DFT results

Formula; Space group; Method; E_form [eV per atom]; measured
monoclinic Tb₂Mo₂C₃; C2/m; DFT (r2SCAN); -0.4; -
CsAs4O6F; C2/m; HSE06+D3; -1.5; -
monoclinic LiAlO₂; C2/c; DFT (r2SCAN); -3.0; LiAlO2 (γ, P41212): formation enthalpy = -1188.7 kJ/mol (298.15 K, solution calorimetry)
rhombohedral Li₂CdCl₄; R-3m; r2SCAN+rVV10; -1.7; -
Cd(NH3)2Br2; Cmcm; r2SCAN+rVV10; -0.6; Cd(NH3)2Br2 (phase not stated): formation enthalpy = -131.5 kcal/mol, or -0.5184 eV/atom (298 K)
sinhalite (MgAlBO₄); -; DFT (r2SCAN); -3.0; -
AlOBr; Pmmn; r2SCAN+D4; -2.4; -
1T-MnO₂; -; r2SCAN+U; -1.8; MnO2 (phase not stated): formation enthalpy = -124.5 kcal/mol (298 K, crystalline)
triclinic Ag₂SiSe₃; P-1; r2SCAN+rVV10; -0.3; -
cubic MgNi₆Sb; Fm-3m; DFT (r2SCAN); -0.1; -
orthorhombic BaTaAsO₅; Pnma; DFT (r2SCAN); -2.7; -
cubic Zr₄Cu₇Ga₄; P-43m; DFT (r2SCAN); -0.3; -
cubic Na₃Pd₈Pb₅; Pm-3m; r2SCAN+rVV10; -0.2; -
tetragonal EuIr₂As₂; P4/nmm; DFT (r2SCAN); -0.7; -
monoclinic AgInSn₂S₆; C2/m; DFT (PBEsol); -0.4; -
cubic La₂LuMg; Fm-3m; DFT (r2SCAN); 0.0; -